Task: estimate the GLLB-SC result for monoclinic MgZnBr4 in #10.
Answer: hole conductivity effective mass (directional harmonic mean) 1.217 m_e

Task: estimate the GLLB-SC result for rhombohedral GeBiSbTe4 in #160.
Answer: hole conductivity effective mass (directional harmonic mean) 0.746 m_e

Q: What does mBJ give for monoclinic YScTa2O8 in #3 (remark: doubtful)?
A: The hole conductivity effective mass (directional harmonic mean) is 3.342 m_e.

Q: What does DFT-LDA give for monoclinic Y5InN6 in #12?
A: The hole conductivity effective mass (directional harmonic mean) is 0.517 m_e.

Task: estimate the rev-vdW-DF2 result for a sheet of BN in Fmm2 (4 layers).
Answer: hole conductivity effective mass (directional harmonic mean) 0.727 m_e

Task: estimate the DFT-LDA result for a sheet of Bi2Te3 in R-3m (1 layer).
Answer: hole conductivity effective mass (directional harmonic mean) 0.510 m_e

Task: estimate the GGA-PBEsol result for trigonal Cd8Se3STe4 in #156 (remark: doubtful: the gap is so narrow that the bands may be inverted).
Answer: hole conductivity effective mass (directional harmonic mean) 0.131 m_e

Task: estimate the DFT-LDA result for rhombohedral Y2ScInN4 in #166.
Answer: hole conductivity effective mass (directional harmonic mean) 0.551 m_e, Hill shear modulus 114.5 GPa, VRH Young's modulus 287.0 GPa, elastic stiffness coefficient c11 367.7 GPa and elastic stiffness coefficient c12 115.5 GPa